DFT results

otherwise hydrogen-terminated Ge(110) surface, band of the Si-H stretch of SiH3 bonded to Si (2 modes per cell) at the reacting site after the step Si2H6(g) → Si2H5* + H* (at two bonded surface atoms (bare Ge and bare Ge)), cell covering 1.4 square nanometres / rev-vdW-DF2 (remark: the product may have lower forms) / mean harmonic wavenumber weighted by IR intensity 2129 cm-1
polar Pca2_1 HfO₂(111) slab between the W faces of two WN(0001) electrodes shorted together, 6 cation planes thick, NiAs-type WN strained to fit the film, abrupt single-domain model, polarization counted from cubic fluorite, at the interface that the polarization points away from / r2SCAN+rVV10 (remark: not checked against measurements; the electrode is strained by up to 5.0%) / N_contacts/A for O(film)–W(electrode) 15.6 per nm² / minimum O(film)–W(electrode) interatomic distance d_min 1.99 Å / ⟨d⟩ of O(film)–W(electrode) contacts 2.21 Å / N_contacts/A for Hf(film)–W(electrode) 33.4 per nm² / minimum Hf(film)–W(electrode) interatomic distance d_min 3.00 Å / ⟨d⟩ of Hf(film)–W(electrode) contacts 3.41 Å